Computed values

formula; method; remark; log10 k_fwd (s⁻¹) at 200 °C; log10 k_fwd (s⁻¹) at 300 °C; log10 k_fwd (s⁻¹) at 400 °C; common logarithm of the rate constant of the back reaction in s⁻¹ per site, at 300 °C and unit coverages
Mo(PF₂)(PF₃)₃* → Mo(PF₂)(PF₃)₂* + PF₃* on Mo(110); harmonic transition-state theory on RPBE//rev-vdW-DF2; no saddle, as the path falls straight to the products; 13.0; 13.1; 13.1; 8.9
the reaction CH3NC(CH2)NCH2* → CH3NC(CH2)NCH* + H* on Ru(10-11); harmonic transition-state theory on rev-vdW-DF2; this method missed its lab check on barriers; 9.6; 10.2; 10.7; 6.5